Within DFT (PBEsol), NiSn (P6₃/mmc) is found to have a bulk resistivity × MFP, basal plane of 6.958 10⁻¹⁶ Ω m² and a c-axis resistivity scaling figure of merit (ρ0λ) of 14.13 10⁻¹⁶ Ω m². Within HISS, LaAlSe2 (Pmn21) is found to have a bulk elastic modulus of 53 GPa.